| crystal | symmetry | functional | result |
|---|---|---|---|
| YbBPO5 | P3_221 | r2SCAN shifted to the HSE06 gap + SOC | n∞ 1.71; electronic dielectric constant 2.93; RI at 589 nm 1.74; double refraction at long wavelengths 0.012; optical birefringence at 589 nm 0.012; Vd 35 |
| Zr2Fe2Zn | Immm | r2SCAN | G 46.6 GPa; Young modulus 124 GPa; Poisson's ratio ν 0.32; density ρ 7.22 g/cc; inverse volume compressibility 117 GPa; elastic anisotropy index Aᵁ 0.79 |